DFT results

Task: estimate the ωB97M-V//ωB97X-D3(BJ) result for the gas-phase dissociation Rh(C2H4) → Rh + C2H4 (remark: not checked against measurements; a ground state's spin is unsure; an atom's spin-orbit lowering may be too small).
Answer: BDE at 0 K 1.83 eV

Q: What does ωB97M-V//ωB97X-D3(BJ) give for the gas-phase dissociation SiMe3(OiPr) → SiMe3 + OiPr (remark: not checked against measurements)?
A: The BDE at 0 K is 5.16 eV.

Task: estimate the PBE0-D3(BJ)//ωB97X-D3(BJ) result for the reaction MnOCl(g) → MnO(g) + Cl(g) (remark: not checked against measurements).
Answer: BDE at 0 K 3.72 eV

Task: estimate the r2SCAN-D4//ωB97X-D3(BJ) result for the gas-phase dissociation BHBr → BH + Br (remark: not checked against measurements).
Answer: BDE at 0 K 4.21 eV

Task: estimate the ωB97M-V//ωB97X-D3(BJ) result for the gas-phase dissociation GeMe2Cl2 → GeMeCl2 + CH3 (remark: not checked against measurements).
Answer: BDE at 0 K 3.37 eV

Q: What does r2SCAN-D4//ωB97X-D3(BJ) give for the gas-phase dissociation SiClBr2 → SiBr2 + Cl (remark: not checked against measurements)?
A: The BDE at 0 K is 3.14 eV.

Task: estimate the r2SCAN-D4//ωB97X-D3(BJ) result for the gas-phase dissociation AlMe(hfac) → AlMe + hfac (hfac: hexafluoroacetylacetonato) (remark: not checked against measurements).
Answer: BDE at 0 K 5.49 eV

Q: What does B2GP-PLYP-D3(BJ)//ωB97X-D3(BJ) give for the gas-phase dissociation BMe2(NSi2H6) → BMe(NSi2H6) + CH3 (remark: not checked against measurements)?
A: The BDE at 0 K is 4.23 eV.

Task: estimate the PBE0-D3(BJ)//ωB97X-D3(BJ) result for the gas-phase dissociation GeCl(OH)2 → GeCl(OH) + OH (remark: not checked against measurements).
Answer: BDE at 0 K 2.09 eV

Q: What does B2GP-PLYP-D3(BJ)//ωB97X-D3(BJ) give for the gas-phase dissociation LiMe → Li + CH3 (remark: not checked against measurements)?
A: The BDE at 0 K is 1.92 eV.

Task: estimate the PBE0-D3(BJ)//ωB97X-D3(BJ) result for the gas-phase dissociation Al(tBu)Cl2 → AlCl2 + tBu (remark: not checked against measurements).
Answer: BDE at 0 K 2.80 eV

Q: What does ωB97M-V//ωB97X-D3(BJ) give for the gas-phase dissociation SiMe3(CH2tBu) → SiMe3 + CH2tBu (remark: not checked against measurements)?
A: The BDE at 0 K is 3.86 eV.